N vacancy near the interface of Si<sub>3</sub>N<sub>4</sub> on the polar faces of Al<sub>0.25</sub>Ga<sub>0.75</sub>N, 3.7 Å from the N-face Al<sub>0.25</sub>Ga<sub>0.75</sub>N (000-1) interface (interface 2) into the amorphous Si<sub>3</sub>N<sub>4</sub>, bonded to 3 Si; HSE06 (remark: one site in one model; includes a wider rearrangement of the stack; the carrier is trapped on other atoms nearby; the defect moves or rebonds away from this site; not converged with the cell's size; this method missed its lab check); (+3/0) charge transition level above the VBM of Al<sub>0.25</sub>Ga<sub>0.75</sub>N: 1.69 eV; distance below the Al<sub>0.25</sub>Ga<sub>0.75</sub>N CBM of the Fermi level at which charge states +3 and 0 have equal formation energy: 2.04 eV; (+3/0) charge transition level above the a-Si<sub>3</sub>N<sub>4</sub> VBM: 1.05 eV; thermodynamic transition level (+3/0), energy below the conduction band minimum of amorphous Si<sub>3</sub>N<sub>4</sub>: 3.39 eV
near-interfacial oxygen vacancy in the Al<sub>2</sub>O<sub>3</sub>/Al<sub>0.25</sub>Ga<sub>0.75</sub>N(0001) system, 4.8 Å from the Ga-face Al<sub>0.25</sub>Ga<sub>0.75</sub>N (0001) interface (interface 1) into the amorphous Al<sub>2</sub>O<sub>3</sub>, bonded to 3 Al; HSE06 (remark: one site in one model; a nearby site is lower; a lower state of another sort isn't counted; not converged with the cell's size; a lower structure may be missing; this method missed its lab check); (+2/+1) charge transition level above the VBM of Al<sub>0.25</sub>Ga<sub>0.75</sub>N: 2.38 eV; distance below the Al<sub>0.25</sub>Ga<sub>0.75</sub>N CBM of the Fermi level at which charge states +2 and +1 have equal formation energy: 1.34 eV; (+2/+1) charge transition level above the a-Al<sub>2</sub>O<sub>3</sub> VBM: 2.98 eV; thermodynamic transition level (+2/+1), energy below the conduction band minimum of amorphous Al<sub>2</sub>O<sub>3</sub>: 2.45 eV